r²SCAN run on hexagonal BaAg5 (space group P6/mmm) finished: permittivity at 633 nm (ε1) = -11, permittivity at 633 nm (ε2) = 8.2
r2SCAN+rVV10 run on C8H16N4O2 (space group P21/c) finished: energy of formation = -0.1 eV/atom
r²SCAN run on YAgGa2Al2 (space group P-3m1) finished: plasma frequency = 3.89 eV, rms Fermi velocity = 8.25 ×10⁵ m/s, resistivity times mean free path = 28.1 ×10⁻¹⁶ Ω m², lowest plasma frequency = 3.78 eV, highest plasma frequency = 3.95 eV, resistivity times mean free path along best axis = 27.5 ×10⁻¹⁶ Ω m²
r²SCAN run on trigonal PdAuGe2 (space group P-3m1) finished: resistivity times mean free path along worst axis = 13.6 ×10⁻¹⁶ Ω m²
r²SCAN run on monoclinic BaAu4Ge2 (space group C2/m) finished: electrons per atom (filled shells, Ge 4p) = 3.2, band centre from the Fermi level (filled shells, Ge 4p) = -3.28 eV
r²SCAN run on triclinic NaLi2BP2O8 (space group P-1) finished: elastic constant (C44) = 43.8 GPa, elastic constant (C55) = 37.5 GPa, elastic constant (C66) = 47.0 GPa, elastic constant (C14) = -9.7 GPa, elastic constant (C15) = -2.4 GPa, elastic constant (C16) = 0.4 GPa
r²SCAN run on monoclinic NiPt3Ge4 (space group Pm) finished: resistivity times mean free path along worst axis = 23.2 ×10⁻¹⁶ Ω m²
HSE run on monoclinic Y2Br5 (space group P2_1/m) finished: theoretical band gap = 1.0 eV
HSE run on monoclinic Ca3MgPa2N6 (space group C2/m) finished: theoretical band gap = 2.3 eV
r²SCAN run on monoclinic Ca3Au3Ga8 (space group C2/m) finished: permittivity at 633 nm (ε1) = -11, permittivity at 633 nm (ε2) = 23
r²SCAN run on La6Ag3N2 (space group I4/mmm) finished: electrons per atom (filled shells, La 5d) = 1.9, band centre from the Fermi level (filled shells, La 5d) = -1.85 eV, electrons per atom (filled shells, La 4f) = 0.2, band centre from the Fermi level (filled shells, La 4f) = -2.21 eV, electrons per atom (filled shells, Ag 4d) = 9.7, band centre from the Fermi level (filled shells, Ag 4d) = -5.11 eV
r²SCAN run on ScInSn2 (space group P4/mmm) finished: field gradient Vzz (Sc) = 0.32 ×10²¹ V/m², field gradient's asymmetry (Sc) = 0.00, quadrupole coupling size (Sc) = 1.71 MHz, highest NQR line (Sc) = 0.367 MHz, field gradient Vzz (In) = -14.1 ×10²¹ V/m², field gradient's asymmetry (In) = 0.00
r²SCAN run on hexagonal LaCo3Ga2 (space group P6/mmm) finished: largest spin moment within a sphere = 1.81 μB
r2SCAN+rVV10 run on monoclinic Rb2TlPuSe4 (space group P2/m) finished: magnetisation = 0.22 T, spin polarisation at Fermi level = 38 %
r2SCAN+rVV10 shifted to the HSE06 gap run on orthorhombic potassium dichloroargentate (space group Cmcm) finished: onset of direct absorption at 1 per μm = 3.82 eV, theoretical onset above band gap = 0.21 eV, onset of direct absorption at 10 per μm = 5.30 eV, direct absorption at 589 nm = 0.00 per μm, efficiency of an ideal solar cell 0.5 μm thick by direct absorption = 0.2 %
r2SCAN+rVV10 run on C8H16N2O8S2 (space group P21/c) finished: mean Bader basin volume (C) = 9.0 Å³, mean Bader basin volume (H) = 5.0 Å³, mean Bader basin volume (O) = 17.4 Å³, mean Bader basin volume (N) = 13.2 Å³, mean Bader basin volume (S) = 3.7 Å³